When Sn2Si5 [C2/m] is calculated with r2SCAN-L, the orientationally averaged effective hole mass (harmonic average) is 0.183 m_e.
We ran PBEsol on SrO3 [Aea2] and found that its orientationally averaged effective hole mass (harmonic average) is 2.023 m_e, its shear modulus (VRH average) is 18.15 GPa, its Young's modulus E in the Hill approximation is 49.76 GPa, its highest Gamma-point phonon wavenumber of the calculated cell is 910.4 1/cm, its Voigt-Reuss-Hill Poisson ratio ν_VRH is 0.371 and its polycrystalline longitudinal sound velocity is 4.705 km s⁻¹.
We ran r²SCAN on monoclinic Al1 As1 Ga2 In2 P4 [Cm] and found that its orientationally averaged effective hole mass (harmonic average) is 0.345 m_e and its mixing energy relative to In2Al3P4As and In2Ga3P4As in the Imm2 structure is -0.940 meV/atom.
We ran r²SCAN on cubic Be6 Cd1 Hg1 S8 [F-43m] and found that its orientationally averaged effective hole mass (harmonic average) is 0.523 m_e and its mixing energy relative to Be3HgS4 and Be3CdS4 in the P-43m structure is -0.029 meV/atom.
We ran LDA on monoclinic As1 F4 N2 P1 [Cm] (remark: doubtful) and found that its orientationally averaged effective hole mass (harmonic average) is 2.787 m_e.
We ran r²SCAN on monoclinic Cd1 Mg1 N4 Ti2 [Pc] and found that its orientationally averaged effective hole mass (harmonic average) is 1.037 m_e.
We ran PBEsol on Na3LiN12 [C2/m] and found that its orientationally averaged effective hole mass (harmonic average) is 2.217 m_e and its mixing energy relative to LiN3 and NaN3 in the C2/m structure is 10.55 meV/atom.
When orthorhombic O3 Sn2 Sr1 [Cmcm] is calculated with vdW-DF2, the orientationally averaged effective hole mass (harmonic average) is 0.406 m_e.